- CuBeAuGeTe$_{4}$ (I-4), temperature: 600, bands: hse06, carriers: electrons, doping: 19: AMSET without the carriers' screening of phonons (r²SCAN's bands fitted to HSE06's, with spin-orbit coupling) 1/τ$_{POP}$ (electrons, pure crystal, 600 K) 12.9 per ps, AMSET thermopower at n = 10¹⁹ cm⁻³ and T = 600 K -255 μV/K